When C<sub>3</sub>GeSn<sub>4</sub> [Amm2, No. 38] is calculated with PBE+D3 (remark: doubtful: it includes the strain energy of another functional's geometry), the formation energy from the elements is 0.8 eV/atom.